Simulation summary

crystal & experiment & functional & remark & result \\
\hline
cubic HfO$_2$ (111)/tetragonal BaHCl (001) interface & - & r2SCAN+rVV10 with HSE06 band edges & - & valence band discontinuity ΔE$_v$ (positive if higher in the film) -1.25 eV; conduction band discontinuity ΔE$_c$ (positive if higher in the film) -0.25 eV \\
Fm-3m MgO(100) on R-3m RbLaS2(10-14) & - & r2SCAN+rVV10 with HSE06 band edges & - & valence band discontinuity ΔE$_v$ (positive if higher in the film) -1.11 eV; conduction band discontinuity ΔE$_c$ (positive if higher in the film) 2.15 eV \\
orthorhombic BiVO$_4$ (010)/rhombohedral CaCN$_2$ (01$\bar{1}$2) interface & - & r2SCAN+rVV10 with HSE06 band edges & - & valence band discontinuity ΔE$_v$ (positive if higher in the film) -1.90 eV; conduction band discontinuity ΔE$_c$ (positive if higher in the film) -3.21 eV \\
cubic AlAs (110)/tetragonal CuInS$_2$ (110) interface, lattice match 3 & - & hybrid DFT (HSE06) & this method missed its lab check & valence band discontinuity ΔE$_v$ (positive if higher in the film) 0.06 eV; conduction band discontinuity ΔE$_c$ (positive if higher in the film) 0.84 eV \\
orthorhombic BaCl$_2$ (001)/cubic InSb (111)A interface & - & r2SCAN+rVV10 with HSE06 band edges & - & valence band discontinuity ΔE$_v$ (positive if higher in the film) -3.50 eV \\
P2/c LuTaO4(010) on Ibam SiSe2(110) & - & r2SCAN+rVV10 with HSE06 band edges & - & valence band discontinuity ΔE$_v$ (positive if higher in the film) -2.22 eV; conduction band discontinuity ΔE$_c$ (positive if higher in the film) 0.83 eV \\
hexagonal GaN (0001)A/rhombohedral CdCl$_2$ (0001) interface & - & r2SCAN+rVV10 with HSE06 band edges & - & valence band discontinuity ΔE$_v$ (positive if higher in the film) 0.41 eV; conduction band discontinuity ΔE$_c$ (positive if higher in the film) -1.25 eV \\
cubic InP (110)/cubic InAs (110) interface, lattice match 2 & the interface of InP with InAs: conduction band offset = 0.5 eV (InP's edge is the higher) & r2SCAN+rVV10 & this method missed its lab check & valence band discontinuity ΔE$_v$ (positive if higher in the film) -0.38 eV; conduction band discontinuity ΔE$_c$ (positive if higher in the film) 0.64 eV \\
Pm-3m CsCl(110) on P3121 BeF2(10-11) & - & r2SCAN+rVV10 with HSE06 band edges & - & valence band discontinuity ΔE$_v$ (positive if higher in the film) 5.31 eV; conduction band discontinuity ΔE$_c$ (positive if higher in the film) 0.83 eV \\
rhombohedral RbDyS$_2$ (10$\bar{1}$4)/trigonal Ag$_2$BaS$_2$ (10$\bar{1}$1) interface & - & r2SCAN+rVV10 with HSE06 band edges & 4f levels left out & valence band discontinuity ΔE$_v$ (positive if higher in the film) -0.35 eV; conduction band discontinuity ΔE$_c$ (positive if higher in the film) 0.80 eV \\
cubic BeSe (100)/tetragonal RuIn$_3$ (100) interface & - & r2SCAN+rVV10 with HSE06 band edges & - & valence band discontinuity ΔE$_v$ (positive if higher in the film) -1.06 eV; conduction band discontinuity ΔE$_c$ (positive if higher in the film) 1.72 eV \\
tetragonal ScVO$_4$ (101)/cubic ZnS (110) interface & - & r2SCAN+rVV10 with HSE06 band edges & - & valence band discontinuity ΔE$_v$ (positive if higher in the film) -1.81 eV; conduction band discontinuity ΔE$_c$ (positive if higher in the film) -1.07 eV \\